Calculated properties

ZrTi3Si2Ge2 (Pm)
functional: r²SCAN
formation energy: -0.7 eV/atom

HfSnGe4Si2O16 (C2/m), under +4.5% shear between [001] and [010]
functional: PBEsol
conduction-band effective mass: 0.31 m_e

B6O (R-3m)
functional: PBEsol
lowest ω_opt(Γ) (< 0 if imaginary): 370.7 1/cm
mean clamped-ion dielectric constant: 5.826
long-wavelength index of refraction (isotropic average): 2.414

B2 AuMg (Pm-3m)
functional: LDA
average DOS within approximately ±0.2 eV of the Fermi level: 0.289 states/eV per atom
mean Fermi velocity ⟨v_F⟩: 13.36 10⁵ m/s

Al2MnAg (P4/mmm)
functional: PBEsol
average DOS within approximately ±0.2 eV of the Fermi level: 0.469 states/eV per atom
mean Fermi velocity ⟨v_F⟩: 4.006 10⁵ m/s
spin polarization near the Fermi level: -15.12 %
maximum spin magnetic moment on a single atom: 2.049 Bohr magnetons

CoNiSi4 (C2/m), under +2.25% shear between [010] and [001]
functional: PBEsol
average DOS within approximately ±0.4 eV of the Fermi level: 0.183 states/eV per atom
energy difference ΔE with respect to the unstrained lattice: 1.899 meV/atom
shearing stress: 2.082 GPa

Y2ScAlN4 (R3m)
functional: PBEsol
calculated bandgap: 0.2 eV

CdZn2O3 (P3m1), (0001) in-plane biaxial strain of -1%
functional: MACE-MPA-0 (machine-learned potential)
energy difference ΔE with respect to the unstrained lattice: 1.379 meV/atom
mean biaxial stress (tension positive): -1.611 GPa

Al3P3N8 (P-6), pressurized to 15 GPa
functional: PET-OMAD-S (machine-learned potential)
volume per atom: 10 Å3/atom

Sn5SbAs6 (Cm)
functional: PBEsol
average DOS within approximately ±0.4 eV of the Fermi level: 0.398 states/eV per atom

ordered Zr0.5Ti0.5N (P4/mmm)
functional: LAK
remark: doubtful: it includes the strain energy of another functional's geometry
total energy with respect to the C2/m structure: 22.90 meV/atom

AuGaSeTe, freestanding sheet
functional: WC
average DOS within approximately ±0.2 eV of the Fermi level: 0.643 states/eV per atom

ordered Mg0.5Zn0.5Te (P-4m2), under biaxial strain of +2.4% in the (110) plane, other dimensions fixed
functional: PBE+D3(BJ)
conduction-band effective mass: 0.12 m_e

InGaAlN3 (P3m1)
functional: SevenNet-0 (machine-learned potential)
stiffness matrix element C44: 63.28 GPa

Cr3Si-type Mo3Pt
functional: LDA
formation energy: -0.1 eV/atom

Cu2ZnSnO4 (P4mm), pressurized to 4.5 GPa
functional: r²SCAN+D3(BJ)
a-axis length: 3.793 Å
lattice constant c: 6.973 Å
density: 6.209 g/cc
avg. NN distance r_NN: 1.964 Å
shortest Cu–X distance (X in the first shell): 1.922 Å
distance from Cu to its farthest first-shell neighbor: 1.932 Å